First-principles data

crystal & space group & case & functional & result \\
\hline
AgCuF$_6$ & No. 148 & - & SevenNet-0 (machine-learned potential) & V/N 14.8 A^3/atom \\
Ag2ZnSnS2Te2 & Fmm2 & neutral S vacancy, 32-atom cell, from the pure elements & DFT (r2SCAN) & formation energy E$_f$ 1.79 eV \\